Calculated properties

Formula	Case	Functional	Remark	Log10 of the rate constant in s⁻¹ (once the molecule is beside the bond, 25 °C)	Log10 of the rate per bond in s⁻¹ (in equilibrium with the gas at 1 bar, 25 °C)
non-crystalline Y2Si2O7	reaction Si-O + HF → Si-F + H-O of one molecule with one Si-O bond, at a typical Si–O–Si linkage of 123°, breaking bond 1.67 Å, target Si bonded to 4 O, leaving O to 2 Si	transition-state theory on r2SCAN+rVV10	not checked against measurements; a learned potential made the glass; other bonds change too; may be several orders of magnitude too high; the search is unsure in glasses with a metal; the highest of 2 saddles; the H passes by way of another atom; rough, as the saddle's unstable mode wasn't resolved; a higher saddle may lie on the way; no tunnelling or back reaction	-30.1	-30.1